LaTaO4 (I41/a), (001) surface, 5.7 Å film; PBEsol; electron affinity (EA): 2.39 eV
monoclinic Cs₂Al₂P₂S (C2/m), (010)-oriented surface, 9.9 Å thick layer; TASK; electron affinity (EA): 0.76 eV
monoclinic Ag₂SiTe₃ (P2₁/c), (010)-oriented surface, 3.6 Å thick layer; PBEsol; electron affinity (EA): 3.81 eV
Ga₆Te₄SeS, 2D slab; BEEF-vdW (remark: doubtful); electron affinity (EA): 3.98 eV
tetragonal RbK₂OsO₄ (I-4m2), (100)-oriented surface, 6.3 Å thick layer; r²SCAN+rVV10; electron affinity (EA): 2.87 eV
hexagonal tungsten ditelluride (WTe₂) (P-6m2), 2D slab, layer count 2; r²SCAN+rVV10; electron affinity (EA): 3.71 eV
Ag2GeSTe2 (Cmc21), (010) surface, 7.3 Å film; r²SCAN; electron affinity (EA): 4.56 eV
rhombohedral InSnBr₃ (R3c), (11-20)-oriented surface, 11.9 Å thick layer; HSE06 (remark: doubtful: the cells may differ in a second way, such as a distortion that only some of them made, so their differences needn't come from the stated change); electron affinity (EA): 3.31 eV
mercuric iodide (HgI₂), 2D slab; LDA; electron affinity (EA): 4.58 eV
alpha-quartz germanium dioxide, (10-11)-oriented surface, 6.9 Å thick layer; EV93; electron affinity (EA): 5.15 eV
NbMo2Se6, sheet; r²SCAN+D3(BJ); electron affinity (EA): 5.38 eV
monoclinic GdBiO₄ (P2₁/c), (001)-oriented surface, 3.9 Å thick layer; r²SCAN; electron affinity (EA): 5.81 eV
InMnI₃, thin (110)-oriented layer, slab thickness of about 8 Å, indexed in the ordered cell, I atoms nearest the surface replaced with Cl; HSE12; electron affinity (EA): 3.08 eV
hexagonal HfTe (P-6m2), (11-20)-oriented surface, 7.4 Å thick layer; WC+SOC; electron affinity (EA): 3.71 eV
tetragonal Ti₅Se₄ (I4/m), (001)-oriented surface, 3.4 Å thick layer; HSEsol; electron affinity (EA): 3.64 eV
orthorhombic GaAlNAs (Pmn2₁), (100)-oriented surface, 6.9 Å thick layer; PBEsol; electron affinity (EA): 3.88 eV
tetragonal Cd₄AsSe₂I (I-42m), (100)-oriented surface, 15.6 Å thick layer; HISS; electron affinity (EA): 3.66 eV
monoclinic Mg₃MoN₄ (C2/m), (110)-oriented surface, 11.2 Å thick layer; AM05; electron affinity (EA): 2.33 eV
monoclinic ScBi₂AlO₆ (P2₁/c), (010)-oriented surface, 5.6 Å thick layer; PBEsol; electron affinity (EA): 3.10 eV
CaMgP₂Se₆, 2D slab; LDA; electron affinity (EA): 4.37 eV
monoclinic CsHgBrI₂ (P2₁/m), (110)-oriented surface, 10.2 Å thick layer; TASK; electron affinity (EA): 3.43 eV
monoclinic RbGeF₂Cl (P2₁/m), (010)-oriented surface, 12.0 Å thick layer; HSE06; electron affinity (EA): 1.86 eV
orthorhombic strontium zinc oxide (SrZnO₂) (Pnma), (010)-oriented surface, 8.3 Å thick layer; HSE06; electron affinity (EA): 2.05 eV
monoclinic NaHgSe (C2/m), (010)-oriented surface, 8.0 Å thick layer; PBEsol; electron affinity (EA): 3.32 eV